Calculated properties

- amorphous SiO2 with 4.1 × 10¹⁴ F atoms/cm², etch step (*O)2SiF2 + HF(g) + H2O(g) → (*O)SiF3 + *OH + H2O(g) (HF breaking the Si-O back bond, with H2O as the proton's relay), at the Si that starts bonded to F at 1.56, F at 1.58, O at 1.60 and O at 1.61 Å, whose 1.61 Å bond breaks, 1.45 nm² cell: rev-vdW-DF2//r²SCAN+rVV10 (remark: r2SCAN+rVV10 missed its lab check on barriers; one patch of a glass that a learned potential made; one site of one small amorphous model; the surface is metastable, as it has a lower form) activation barrier (from the adsorbed state) 0.38 eV, transition-state energy (relative to the separated reactants) -0.60 eV, reverse barrier (from the adsorbed products) 0.28 eV, overall barrier (largest rise from any state to a later one, desorption included) 0.67 eV
- diamond cubic Si, B_i center, charge -1, C1 but nearly Cs symmetry, local vibrational mode: the highest of 3: HSE06 at r²SCAN's lattice harmonic wavenumber (64-site cell, one k-point) 842 cm-1
- hexagonal GaN, Ge_N center, charge +1, spin 1, about C3v symmetry: HSE06 net spin on all the Ga atoms 0.44 electrons, net spin on all the Ge atoms 0.82 electrons, net spin on all the N atoms 0.74 electrons
- gaseous AsCl2(NEt2), name: dichloro(diethylamino)arsine: binary-encounter-Bethe (BEB) theory on Hartree-Fock orbitals with an ωB97M-V threshold (remark: not checked against measurements) total electron-impact ionization cross section at 10 eV 0.168 Å², total electron-impact ionization cross section at 12 eV 0.667 Å², total electron-impact ionization cross section at 15 eV 2.62 Å², total electron-impact ionization cross section at 20 eV 7.52 Å², total electron-impact ionization cross section at 30 eV 14.7 Å², total electron-impact ionization cross section at 50 eV 20.7 Å²
- InGaZnO4 (P2/m), Sn on Ga's site next to a vacancy of Zn, Ga and Zn ordered in rows, charge 0, spin 1/2, about C1 symmetry, nucleus: In with 6 O at 2.13 to 2.21 Å, 2.2 Å from the atom with the most spin: DD-PBE0 on HSE06 geometries (remark: this charge is never the stable one; the isotropic part lacks core polarization) isotropic ¹¹⁵In hyperfine coupling a -131 MHz, axial ¹¹⁵In hyperfine coupling b (A∥ = a + 2b) -0.93 MHz
- orthorhombic La2Zn3Ge6 (Cmcm, #63), r2SCAN structure, axes c < a < b: PBEsol + Boltzmann transport with a constant mean free path (remark: not checked against measurements) transverse orbital magnetoresistance Δρ/ρ (averaged over three axes, with field times mean free path at 100 T nm) 6.7 %, transverse orbital magnetoresistance Δρ/ρ (averaged over three axes, with field times mean free path at 1000 T nm) 130 %, longitudinal orbital magnetoresistance Δρ/ρ (averaged over three axes, with field times mean free path at 100 T nm) 2.9 %, longitudinal orbital magnetoresistance Δρ/ρ (averaged over three axes, with field times mean free path at 1000 T nm) 30 %
- gas-phase dissociative ionization e⁻ + ReMe → Re + CH3⁺ + 2 e⁻: CCSD(T)//ωB97X-D3(BJ) (remark: not checked against measurements) thermochemical threshold energy at 0 K 11.73 eV
- O vacancy in the vicinity of the a-SiO2/a-Al2O3 interface, 0.1 Å into the amorphous SiO2 from interface 2, at a site bonded to 1 Al + 1 Si: HSE06 (remark: one site in one model; a nearby site is lower; a lower state of another sort isn't counted; includes a wider rearrangement of the stack; not converged with the cell's size; this method missed its lab check) effective correlation energy U (charge +1) -0.49 eV
- amorphous Si46N32C26H28 (SiCN:H, [H] = 21 at.%), reaction Si-H + HF → Si-F + H2 of one molecule with one Si-H bond, at one 1.49 Å bond picked as typical, with the attacked Si bonded to H at 1.49, N at 1.87, C at 1.88 and C at 1.98 Å, and the leaving H to 1 Si: transition-state theory on r²SCAN+rVV10 (remark: not checked against measurements; the glass is a bond-switching model; no tunnelling or back reaction) log10 of the prefactor in s⁻¹ (including the zero-point term, 25 °C) 14.1, log10 of the prefactor in s⁻¹ (including the zero-point term, 400 °C) 13.3, log10 of the prefactor in s⁻¹ (including the zero-point term, 900 °C) 13.1
- HfF2(NH2) + F⁻ channel of DEA to gaseous HfF3(NH2): PBE0-D3(BJ)//ωB97X-D3(BJ) (remark: not checked against measurements) thermochemical threshold energy at 0 K 3.52 eV
- a regular Ge-O bond near the interface of GeO2 on Ge(001), 1.4 Å into the amorphous GeO2 from interface 1, total charge 0, reaction: Ge-O + HF → Ge-F + H-O: RPBE (remark: one path at one site in one model; may include a change elsewhere in the stack; the bonds that change differ from those named; the reactants have a lower arrangement; not checked against measurements) energy of the initial state relative to the neutral site alone and HF in the gas 0.21 eV
- second transition state in the aqueous cleavage of the Ga-As bond of GaCl2(H2O)-AsH2 (a cluster model of GaAs) by acid hydrolysis with H3O⁺, 3 further explicit waters, etchant at 1 mol/L, hydrolysis; at this point: Ga-As breaks: B3LYP-D4/C-PCM Ga-As distance (bond to the leaving group) 3.179 Å, magnitude of the imaginary frequency 68 cm-1